Calculated properties

MgSnF6 in R-3 / derived from the RPA on formation and cohesion (on r2SCAN's orbitals) / ΔE_f per F atom (RPA) -4.15 eV